compound; symmetry; functional; ρ [g/cm3]; crystal binding energy relative to isolated atoms [eV/atom]; total DOS at the Fermi energy [per eV per atom]
Li2BeC; P63/mmc; r2SCAN; 1.74; 3.67; 0.06
Ti2Cu; I4/mcm; PBE; 5.64; 4.71; 1.68